DFT results

r2SCAN+rVV10 gives the (11-20) surface of InAl2NAs2 (space group P3m1) (3.9 Å film) an ionization potential of 5.49 eV.

HISS gives the (001) surface of MgAl2GeO6 (space group C2/c) (10.0 Å film) an ionization potential of 8.89 eV.

PBEsol predicts that the (11-20) surface of SrCaAg2As2 (space group P-3m1) (4.5 Å film) has an ionization potential of 3.55 eV.

HISS gives a neutral oxygen vacancy defect (next to 1 Co and 2 Mn) in a sheet of Mn$_{2}$CoO$_{6}$ (supercell size: 27 atoms) (remark: not the ground state; doubtful: the cell's symmetry or starting geometry may have kept it from a lower structure) an ionization potential of 9.61 eV.

HSE06 gives the (10$\bar{1}$1) surface of BaV$_{2}$F$_{6}$ (space group #162) (14.3 Å thick) (remark: not the ground state) an ionization potential of 4.02 eV.

HISS predicts that the (10-10) surface of CoPt2O6 (space group P-31m) (13.2 Å film) has an ionization potential of 5.50 eV.

HSE06 gives the (100) surface of LaFe$_{2}$AlO$_{6}$ (space group #44) (11.1 Å thick) an ionization potential of 6.37 eV.

HSE12s gives the (001) surface of TlI$_{3}$ (thallous triiodide) (space group #62) (9.6 Å thick) an ionization potential of 6.85 eV.